Within r²SCAN+rVV10//rev-vdW-DF2, an adsorbed layer of bromine atoms on the mixed Mo–N termination of beta-Mo₂N(001) (1.08 nm² cell) (remark: not checked against measurements) is found to have an average formation energy per adsorbate with respect to Br₂ gas, 0.9 adsorbates/nm² of -2.98 eV, an average formation energy per adsorbate with respect to Br₂ gas, 1.9 adsorbates/nm² of -2.99 eV, an average formation energy per adsorbate with respect to Br₂ gas, 3.7 adsorbates/nm² of -2.94 eV, an average formation energy per adsorbate with respect to Br₂ gas, 5.6 adsorbates/nm² of -2.89 eV, an average formation energy per adsorbate with respect to Br₂ gas, 6.5 adsorbates/nm² of -2.71 eV and an average formation energy per adsorbate with respect to Br₂ gas, 7.4 adsorbates/nm² of -2.51 eV.
phosphorus adatom layer on the aluminum-terminated (001) surface of θ-CuAl₂ (1.46 nm² cell) was studied in optB88-vdW//rev-vdW-DF2 (remark: not checked against measurements; the surface itself rearranges), where its mean formation energy per adsorbate at 5.5 per nm², against PH₃(g) and H₂(g) equals -1.61 eV, its mean formation energy per adsorbate at 6.2 per nm², against PH₃(g) and H₂(g) equals -1.47 eV, its mean formation energy per adsorbate at 6.8 per nm², against PH₃(g) and H₂(g) equals -1.35 eV and its mean formation energy per adsorbate at 8.2 per nm², against PH₃(g) and H₂(g) equals -1.08 eV.
Within rev-vdW-DF2, an adlayer of acac on Ni/Si-terminated NiSi(010) (axes b < a < c) (1.16 nm² cell, acac: acetylacetonate) (remark: not checked against measurements) is found to have an adlayer formation energy per adsorbate at 0.9 nm⁻², from CH₄(g), H₂O(g) and H₂(g) of 2.53 eV, an adlayer formation energy per adsorbate at 1.7 nm⁻², from CH₄(g), H₂O(g) and H₂(g) of 2.65 eV, an adlayer formation energy per adsorbate at 2.6 nm⁻², from CH₄(g), H₂O(g) and H₂(g) of 3.28 eV, an adlayer formation energy per adsorbate at 3.5 nm⁻², from CH₄(g), H₂O(g) and H₂(g) of 3.89 eV and an adlayer formation energy per adsorbate at 4.3 nm⁻², from CH₄(g), H₂O(g) and H₂(g) of 4.28 eV.
Within rev-vdW-DF2, Rh(211) bearing an acac adlayer (1.78 nm² cell, acac: acetylacetonate) (remark: not checked against measurements) is found to have an adlayer formation energy per adsorbate at 0.6 nm⁻², from CH₄(g), H₂O(g) and H₂(g) of 3.63 eV, an adlayer formation energy per adsorbate at 1.1 nm⁻², from CH₄(g), H₂O(g) and H₂(g) of 3.60 eV, an adlayer formation energy per adsorbate at 1.7 nm⁻², from CH₄(g), H₂O(g) and H₂(g) of 3.64 eV, an adlayer formation energy per adsorbate at 2.2 nm⁻², from CH₄(g), H₂O(g) and H₂(g) of 3.64 eV, an adlayer formation energy per adsorbate at 2.8 nm⁻², from CH₄(g), H₂O(g) and H₂(g) of 4.02 eV and an adlayer formation energy per adsorbate at 3.4 nm⁻², from CH₄(g), H₂O(g) and H₂(g) of 4.33 eV.
an adlayer of Cp on Si-terminated tetragonal MoSi2(112) (1.24 nm² cell) was studied in optB88-vdW//rev-vdW-DF2 (remark: not checked against measurements; the surface itself rearranges; a forced packing, past saturation), where its mean formation energy per adsorbate at 5.6 per nm², against CH₄(g) and H₂(g) equals 5.85 eV.
Within rev-vdW-DF2, CHC adlayer on the Ru(0001) surface (1.02 nm² cell) (remark: at best metastable in rev-vdW-DF2) is found to have a mean formation energy per adsorbate at 9.8 per nm², against CH₄(g) and H₂(g) of 3.16 eV.
Within r²SCAN+rVV10//rev-vdW-DF2, Al(CH₃) adsorbed on Al/Ir-terminated IrAl(110) (1.02 nm² cell) (remark: not checked against measurements; at best metastable in rev-vdW-DF2; a forced packing, past saturation) is found to have an adsorbate formation energy averaged over the layer, 11.7 nm⁻², with chemical potentials set by Al(s), CH₄(g) and H₂(g) of 0.12 eV.
Within RPBE//rev-vdW-DF2, layer of O adatoms on the Si-terminated (10-12) surface of NbSi₂ (1.53 nm² cell) (remark: not checked against measurements; the surface itself rearranges; at best metastable in rev-vdW-DF2; may be far too high, as forms that rebuild the surface were set aside) is found to have an average formation energy per adsorbate with respect to O₂ gas, 21.5 adsorbates/nm² of -2.99 eV.
Within rev-vdW-DF2, an adlayer of IrCp on Ir(211) (1.82 nm² cell) (remark: not checked against measurements) is found to have an adsorbate formation energy averaged over the layer, 0.5 nm⁻², with chemical potentials set by Ir(s), CH₄(g) and H₂(g) of 3.76 eV, an adsorbate formation energy averaged over the layer, 1.1 nm⁻², with chemical potentials set by Ir(s), CH₄(g) and H₂(g) of 3.81 eV, an adsorbate formation energy averaged over the layer, 1.6 nm⁻², with chemical potentials set by Ir(s), CH₄(g) and H₂(g) of 3.90 eV, an adsorbate formation energy averaged over the layer, 2.2 nm⁻², with chemical potentials set by Ir(s), CH₄(g) and H₂(g) of 3.93 eV, an adsorbate formation energy averaged over the layer, 2.7 nm⁻², with chemical potentials set by Ir(s), CH₄(g) and H₂(g) of 4.08 eV and an adsorbate formation energy averaged over the layer, 3.3 nm⁻², with chemical potentials set by Ir(s), CH₄(g) and H₂(g) of 4.31 eV.
Within RPBE//rev-vdW-DF2, SiH₃ adsorbed on Si/Ti-terminated Ti₅Si₃(0001) (1.44 nm² cell) (remark: not checked against measurements; its magnetic state may differ from rev-vdW-DF2's) is found to have a mean formation energy per adsorbate at 4.2 per nm², against SiH₄(g) and H₂(g) of -0.71 eV and a mean formation energy per adsorbate at 5.6 per nm², against SiH₄(g) and H₂(g) of -0.46 eV.
Within optB88-vdW//rev-vdW-DF2, Pt adlayer on PtSi(011) with Si termination, indexed with b < a < c (1.58 nm² cell) (remark: not checked against measurements; the surface itself rearranges; at best metastable in rev-vdW-DF2; may be far too high, as forms that rebuild the surface were set aside) is found to have a ΔE_f per adsorbate at 12.7 nm^-2 vs. Pt(s), mean of -0.12 eV.
Within r²SCAN+rVV10//rev-vdW-DF2, an adlayer of Me-amd on Al/Rh-terminated RhAl(110) (1.01 nm² cell, Me-amd: N,N'-dimethylacetamidinate) (remark: not checked against measurements; a forced packing, past saturation) is found to have an adlayer formation energy per adsorbate at 4.9 nm⁻², from CH₄(g), NH₃(g) and H₂(g) of 4.91 eV.